r2SCAN+rVV10 gives a film of In(101) on Zr-terminated CaZrO3(010) (remark: this method failed a lab check: a work of adhesion's change between two substrates) a work of separation W_sep of 0.690 J/m^2, a work of adhesion (limited to the metal's work of cohesion) of 0.693 J/m^2 and a Young–Dupré contact angle of 70.1 deg.
r2SCAN+rVV10 gives F-43m InP(110) on R-3m RbErS2(10-14) a work of separation W_sep of 0.586 J/m^2, a shortest nearest-neighbor distance across the interface of 2.63 Å and a dipole-induced potential shift at the interface of 1.28 eV.